DFT results

1. hexagonal wurtzite GaN(0001) slab between the C-terminated (111) surfaces of two TaC electrodes shorted together, 8 cation planes thick, rock-salt TaC strained to fit the film, single domain, at the interface that the polarization points away from: r2SCAN+rVV10 (remark: not checked against measurements; an interface reacted) areal density of N(film)–Ta(electrode) contacts 34.2 per nm², minimum distance between N in the film and Ta in the electrode 2.21 Å, average N(film)–Ta(electrode) contact distance 2.23 Å
2. hexagonal wurtzite Al₀.₇₅Sc₀.₂₅N(0001) slab between the Ta-terminated (111) surfaces of two TaC electrodes shorted together, 8-cation-layer film, minority cations ordered in zigzag chains, rocksalt TaC electrodes strained to the film lattice, monodomain with sharp interfaces, at the contact where P points toward the electrode: r2SCAN+rVV10 (remark: not checked against measurements) areal density of N(film)–Ta(electrode) contacts 2.8 per nm², minimum distance between N in the film and Ta in the electrode 2.62 Å, average N(film)–Ta(electrode) contact distance 2.62 Å, areal density of Al(film)–Ta(electrode) contacts 25.1 per nm², minimum distance between Al in the film and Ta in the electrode 2.90 Å, average Al(film)–Ta(electrode) contact distance 2.93 Å